Calculated properties

Compound & System & Theory & Remark & ⁶⁷Zn C_Q [MHz] \\
\hline
InGaZnO$_4$ in the amorphous phase & Zn atom (bonded to 6 O; 3.46 Å from the defect) at an O vacancy (charge 0; the missing O was bonded to 2 In and 2 Ga; nearest metals In at 1.6 Å, Ga at 2.0 Å, Ga at 2.4 Å, In at 2.6 Å and Zn at 2.9 Å) & HSE06 on r2SCAN geometries & such values missed their lab check; a learned potential made the glass & -12.8 \\